crystal	space group	case	theory	remark	result
(111) SrF2 surface	-	reaction Sr* + 2 F* + HCOOH(g) → Sr vacancy + SrF(HCOO)(g) + HF(g) at a top Sr atom (originally bonded to 7 F), 1.29 nm² supercell	ωB97M-V//r²SCAN+rVV10	r2SCAN+rVV10 missed its lab check on which materials etch	net reaction energy per atom removed 6.43 eV
initially bare TiN(100), after adsorbing 8.4 I per nm²	-	removal of one surface atom as TiI(g), 0.71 nm² cell	RPBE//r²SCAN+rVV10	not checked against measurements; an upper bound	lowest removal energy found among the sites, with any ligands supplied by the surface 5.50 eV
TaB2 (tantalum boride)	P6/mmm	Cr diffusion via vacancies, on the Ta sublattice, in a pair with one Ta vacancy	RPBE on r²SCAN geometries	the same calculation in r2SCAN missed its lab check	extrinsic diffusion activation energy (fixed vacancy concentration) 5.06 eV
polar orthorhombic (Pca21) HfO2 with Al on 3.12% of the cation sites, Sc on 3.12% of the cation sites and compensating vacancies on 1.56% of the O sites	-	stress-free, one quasi-random Hf30AlScO63 cell	r²SCAN+rVV10	not checked against measurements	average high-frequency dielectric constant ε∞ 4.67
Ta2Si	I4/mcm	free-standing 1.03 nm thick (100) film, 10 atomic layers, both faces Si-terminated, 300 K, current along [001]	PBEsol + non-self-consistent spin-orbit coupling on rescaled r²SCAN geometries	not checked against measurements	Sharvin conductance per unit width with EF shifted by -0.2 eV 6.53 G₀/nm; Sharvin conductance per unit width with EF shifted by -0.1 eV 6.31 G₀/nm; Sharvin conductance per unit width with EF shifted by +0.1 eV 5.77 G₀/nm; Sharvin conductance per unit width with EF shifted by +0.2 eV 6.09 G₀/nm
tetragonal rutile SnO2	-	diffusion of interstitial Fe, path: the lowest for long-range travel along one line, charge +3	DFT (r2SCAN)	not checked against measurements	migration energy ΔEm 0.19 eV; activation volume for migration (positive when the barrier increases with pressure) 1.9 Å^3
wurtzite Al0.67Sc0.33N(0001) capacitor with short-circuited Pt(111) electrodes	-	8 cation planes thick, ordered alloy with zigzag chains of the rarer cation, fcc Pt strained to fit the film, abrupt single-domain model, with Al in place of the metal of the electrode's first plane at its top interface, polarized away from the top interface, planes counted from the interface that the polarization points away from	r²SCAN+rVV10	not checked against measurements; an electrode reconstructed	layer-resolved density of states at EF for cation layer 7 0.013 per eV per cation; layer-resolved density of states at EF for cation layer 8 0.020 per eV per cation
heavily beryllium-doped SiGe (F-43m, 1.5×10²¹ dopant atoms/cm³ on 6.25% of the germanium sites)	-	ordered alloy, periodic dopants in charge state q = 0, undoped lattice parameters from r2SCAN, w/o SOC	DFT (r2SCAN)	the same calculation in HSE06 missed its lab check	m*h,opt 0.395 mₑ; unscreened plasma frequency 3.20 eV
fivefold-coordinated site on ScF3(100)	-	ligand transfer F* + HI → I* + HF, which hands I to a top Sc atom (originally bonded to 5 F), 1.62 nm² supercell	HSE06-D3(BJ)//r²SCAN+rVV10	not checked against measurements	overall reaction energy, separated reactants to separated products -0.10 eV; ΔE from separated reactants to adsorbed products, prior to desorption -0.32 eV; energy to desorb the gaseous product 0.21 eV
H_i defect in amorphous In-La oxide, cation ratio In:La = 5:1	-	site mean	HISS	a learned potential made the glass; not checked against measurements; some of its traps are shallow in r2SCAN, and may ionise in a larger cell	E_rel of OH next to two trapped electrons (charge -1, hydride taken as zero) -0.62 eV
bare Cu(100)	-	ordered monolayer of the thiol C6HF5S (R-SH → RS* + ½ H2, R = pentafluorophenyl), 2.63 molecules per nm², 1 per cell	rev-vdW-DF2	this kind of calculation missed its lab check; without the metal adatoms that real thiolates bind	film thickness from the topmost atom of the uncoated substrate to the topmost atom of the monolayer, ignoring hydrogen 7.4 Å
zircon-type HfSiO4	-	vacancy–Y complex (V_O–Y_Hf), charge -1, atom: Hf with 7 O at 2.09 to 2.26 Å, 2.3 Å from the defect	PBEsol ΔSCF on r²SCAN geometries	such values missed their lab check, which had only other elements; the frozen core may make Hf's shifts 10 to 20% too large	Hf 4f core-electron binding energy shift (ΔCEBE) relative to the pristine lattice -0.62 eV
an extra Ga atom in amorphous WO3	-	Fermi level at mid-gap	DFT (r2SCAN)	not checked against measurements; a learned potential made the glass	equilibrium charge state 3 e
SiH2I on Si-terminated MnP-type RhSi(011) (cell axes b < a < c) pre-covered with 8.8 Cl/nm²	-	supercell area of 1.58 nm²	rev-vdW-DF2	-	shortest interfacial Si–Rh bond, adsorbate Si to surface Rh 2.32 Å; shortest interfacial H–Rh bond, adsorbate H to surface Rh 1.71 Å; shortest interfacial I–Rh bond, adsorbate I to surface Rh 2.69 Å; largest Si-H bond length inside the adsorbate 1.74 Å; Si–I bond distance in the adsorbate 2.76 Å
a-InGaO (In:Ga = 1:5)	-	O atom (of a hydroxyl; neighbours Ga at 2.19 Å (which has 6 O), In at 2.25 Å (5 O), In at 2.31 Å (6 O); H at 0.971 Å; 0.97 Å from the defect) at interstitial H (charge +1; as a hydroxyl; nearest metals Ga at 2.5 Å, In at 2.6 Å, Ga at 2.6 Å, In at 2.6 Å and Ga at 2.7 Å)	r²SCAN with half a core hole	such values missed their lab check; a learned potential made the glass	O K-edge absorption onset shift relative to the same atom without the defect 2.21 eV; shift in the center of gravity of the O K-edge absorption relative to the same atom without the defect 1.15 eV
OH-terminated α-quartz SiO2(0001) with 9.7 OH nm⁻² as geminal silanols	-	S atom (bonded to O and Si of the surface) of reacted atomic S (turned into HOS (with OH from the slab, on Si)), surface concentration Γ = 0.70 nm⁻²	HSE06 ΔSCF on r²SCAN+rVV10 geometries	its lab check passed, but had no case like this; other products may be lower	S 2p3/2 binding energy (referenced to the vacuum level of the adsorbate-free surface, calibrated to one measured line) 169.64 eV
the reaction Mo(PF3)6(g) + 2 SiCl4(g) + 4 H2(g) → MoSi2(s) + 6 PF3(g) + 8 HCl(g)	-	-	optB88-vdW//rev-vdW-DF2	this method missed its lab check, putting depositions too far uphill	electronic reaction energy ΔEr 8.30 eV; ΔG at 200 °C with each gas at 1 bar 2.31 eV; ΔG at 300 °C with each gas at 1 bar 1.14 eV; ΔG at 400 °C with each gas at 1 bar 0.00 eV
reaction Si3H8* + Cl* → SiH3SiH2SiH2* + HCl* on Ni-terminated δ-Ni2Si(100) (axes b < a < c) precovered with 5.7 Cl per nm²	-	supercell area of 1.05 nm²	harmonic transition-state theory on optB88-vdW//rev-vdW-DF2	the same calculation in rev-vdW-DF2 missed its lab check on clean surfaces' barriers; an adsorbed state may be short-lived; an adsorbate has partly split; the barrier may be too high, as the path starts above the reactants' lowest state; the layer rearranges into a higher form than its reference, and a lower one may exist; close to its periodic image, so may depend on the cell's size	log10 of the backward rate constant in site⁻¹ s⁻¹ at 300 °C and unit coverages -1.2
clean (10-10)-oriented GaN surface	-	I atom (in H2ISi; bonded to Si, and to Ga of the surface) of reacted SiH2I2 (split into H2ISi (on Ga and N) and I (on Ga)), surface concentration Γ = 1.01 nm⁻²	PBEsol ΔSCF on r²SCAN+rVV10 geometries	not checked against measurements; other products may be lower	I 3d5/2 binding energy shift relative to I bonded to Si in gas-phase SiH2I2 -1.13 eV
crystalline FeF3	R-3c	etch reaction FeF3(s) + 2 Hacac(g) → FeF(acac)2(g) + 2 HF(g)	ωB97M-V//r²SCAN+rVV10	only r2SCAN+rVV10 has a lab check's verdict	net reaction energy per atom removed 1.66 eV
Ni	Fm-3m	free-standing 3 nm thick (111) film, 15 atomic layers	DFT-PBEsol	not checked against measurements	E − E_bulk per atom at 0 K 0.099 eV per atom; effective surface energy γ_eff at 0 K (excess energy per nominal area) 2.30 J/m^2
ZnO (zinc oxide)	-	vacancy–Ag complex (V_Zn–Ag_Zn), spin magnetic moments of 2 and 1 μB in charge states +1 and 0, respectively	hybrid DFT (HSE06)	the spin is unsure; the carrier changes its orbital on the way; from an extrapolated curve; such barriers missed their lab check, and real ones can be far lower	Marcus-theory energy barrier to electron capture, initial charge +1 0.98 eV; Eb (Marcus), hole capture, q = 0 0.08 eV
a-InZnO (In:Zn = 5:1)	-	O atom (neighbours In at 2.19 Å (which has 5 O), In at 2.22 Å (5 O), In at 2.23 Å (5 O), In at 2.44 Å (6 O)), pristine, quenched model 4, 1 eV broadening, energies calibrated against the measured ZnO peak	r²SCAN with half a core hole	such values missed their lab check; a learned potential made the glass	O K-edge absorption onset at a cross section of 0.25 Mb 531.32 eV; intensity-weighted mean energy of the O K-edge absorption (528–548 eV) 537.74 eV; O K-edge NEXAFS peak energy (sole peak) 534.0 eV
aqueous-phase reaction between H2O2 and Si(OH)3(OGa(OH)2(H2O)) producing Ga(OH)2(OOH)(H2O) and Si(OH)4	-	1 mol dm⁻³ in pure water, undissociated forms, no explicit solvent	LC-ωPBE-D3(BJ)/SMD//B3LYP-D4	checked against only a few measurements	free energy of reaction ΔGr (T = 25 °C) 24.8 kJ mol⁻¹